Simulation summary

r2SCAN meta-GGA gives YbZnSbF in P4/nmm (on the lattice of EuZnSbF) (remark: 4f levels left out) a calculated smallest direct gap of 0.432 eV.
r²SCAN+D3(BJ) gives C<sub>28</sub>H<sub>10</sub>F<sub>8</sub>Se<sub>4</sub> in P2<sub>1</sub>/c (remark: doubtful) a mean electron effective mass of 4.24 electron masses.
PET-OMat-S (machine-learned potential) predicts that YCu<sub>2</sub>Sb in P6<sub>3</sub>/mmc (remark: without LO-TO splitting) has a highest zone-center phonon frequency of 173 cm⁻¹.
HISS predicts that Fe<sub>2</sub>PtB<sub>2</sub> in P4/mbm has a calculated band gap of 0.0 eV.
PBEsol+SOC gives W<sub>3</sub>Si<sub>2</sub> in P4/mbm a density of states within about 0.2 eV of the Fermi level of 0.508 states/eV per atom.
PET-OMat-S (machine-learned potential) gives SnGe<sub>2</sub>C<sub>3</sub>Si<sub>2</sub> in P1 a formation energy of 0.4 eV per atom.
r2SCAN meta-GGA predicts that Y<sub>3</sub>B in R-3m has a density of states within about 0.2 eV of the Fermi level of 1.754 states/eV per atom and a mean Fermi velocity of 1.730 10⁵ m/s.
GAM gives ZnLuAlTe<sub>4</sub> in I-4 a hole mass (harmonic mean over directions) of 1.660 m_e.